DFT results

Formula & Space group & Functional & Mixing enthalpy with respect to R3m BeCd4S2Te3 and R3m ZnCd4S2Te3 [meV per atom] \\
\hline
BeZnCd8S4Te6 & No. 6 & HSE06 & -1.444 \\